Simulation summary

Calculations on HfB12 (space group Fm-3m) with BEEF-vdW yield a Poisson's ratio from the Hill-averaged bulk and shear moduli of 0.164, a polycrystalline longitudinal sound velocity of 10.04 km s⁻¹, an isotropic aggregate V$_{S}$ of 6.362 km s⁻¹ and an elastic-constant Debye temperature T$_{D}$ of 1054 K.
Calculations on gamma-O$_{2}$Te (space group #19) (uniaxial strain ε = +2% along [001]) with r²SCAN yield a calculated E$_{gap}$ of 3.5 eV. In experiments on unstrained O2Te (amorphous), the optical gap is 3.37 eV.
With BLYP, we obtain for Zr3IrCoNiAl3 (space group P-6) (+3.6% biaxial strain in the (0001) plane) a D(E) averaged from about 0.2 eV below to about 0.2 eV above E$_{F}$ of 0.502 states/eV per atom.
Calculations on GaInO$_{4}$Zn (space group #160) (ε$_{biax}$ = +1% in the (10-10) plane) with PET-MAD-S 1.6 (machine-learned potential) yield a volume per atom of 12 Å^3/atom.
Calculations on Ag$_{2}$P$_{2}$Yb (space group #164) (constrained to the YbZn$_{2}$P$_{2}$ lattice) with MACE-MPA-0 (machine-learned potential) yield a G$_{VRH}$ of 31.90 GPa, an E$_{VRH}$ of 86.51 GPa, a stiffness matrix element C11 of 143.2 GPa, a stiffness matrix element C12 of 93.23 GPa, a stiffness matrix element C13 of 73.34 GPa and a stiffness matrix element C33 of 138.5 GPa.
Calculations on Ba$_{2}$CdH$_{6}$ (space group #139) with TPSSh yield a volume per atom of 15 Å^3/atom.
With r²SCAN, we obtain for Pd$_{6}$SbTa (space group #123) a stiffness matrix element C33 of 235.7 GPa, a stiffness matrix element C44 of 52.33 GPa, a Poisson's ratio from the Hill-averaged bulk and shear moduli of 0.351, a polycrystalline longitudinal sound velocity of 4.578 km s⁻¹, an isotropic aggregate V$_{S}$ of 2.195 km s⁻¹ and an elastic-constant Debye temperature T$_{D}$ of 292.8 K.
Calculations on Al$_{4}$Ga$_{2}$InP$_{10}$Sc$_{3}$ (space group #5) with GGA-PBEsol yield a CBM effective mass of 0.60 mₑ.